DFT results

[LAK] Ti-Ag compound TiAg₃ (space group P4/nmm) (remark: doubtful: it includes the strain energy of another functional's geometry): formation energy = 0.1 eV per atom
[SevenNet-0 (machine-learned potential)] CaBeAsH (space group P3m1): formation energy = -0.8 eV per atom
[SevenNet-0 (machine-learned potential)] Cu₂CdSiSe₂Te₂ (space group C2): formation energy = -0.3 eV per atom
[PET-OMat-S (machine-learned potential)] Fe-Al compound Fe₃Al₂ (space group Fdd2): formation energy = -0.2 eV per atom
[HSE06] Mn-Ag-Ga compound Mn₂Ag₅Ga (space group P2/m): formation energy = 0.0 eV per atom
[WC] AuSn2Bi (space group P21/m) (remark: doubtful: it includes the strain energy of another functional's geometry): formation energy = -0.1 eV per atom
[vdW-DF] zirconium palladium oxide (ZrPd₂O₆) (space group P3̄1m): formation energy = -1.6 eV per atom
[MACE-MPA-0 (machine-learned potential)] manganese chromium germanide (Mn₃Cr₃Ge₂) (space group R32): formation energy = -0.1 eV per atom
[PET-OMat-S (machine-learned potential)] Y2Cr2Si3 (space group C2/m): formation energy = -0.3 eV per atom
[PET-OMat-S (machine-learned potential)] Ti-Co-Ni-Al compound Ti₂Co₅NiAl₄ (space group I4/mmm): formation energy = -0.6 eV per atom
[MACE-MPA-0 (machine-learned potential)] Mg-La-Mn compound MgLa₃Mn (space group Pm3̄m): formation energy = 0.1 eV per atom
[rev-vdW-DF2] Au-Sn-Bi compound AuSnBi (space group R3̄m): formation energy = 0.0 eV per atom
[SCAN] SnGe4Se5 (space group C2/m) (remark: doubtful: it includes the strain energy of another functional's geometry): formation energy = -0.2 eV per atom
[vdW-DF-C09] Cd₂Zn₄SeTe₅ (space group P3m1): formation energy = -0.3 eV per atom
[OFR2] YCrB4 (space group Cmmm): formation energy = -0.7 eV per atom
[OFR2] NbCo7 (space group Fm-3m) (remark: doubtful: it includes the strain energy of another functional's geometry): formation energy = 0.0 eV per atom